DFT results

Compound & Symmetry & Theory & Atomic volume [Å^3/atom] \\
\hline
SnSi$_5$ & Fmm2, No. 42 & DFT-r2SCAN & 23 \\
Sc$_4$SeS$_4$ & C2/m, No. 12 & DFT-r2SCAN & 20 \\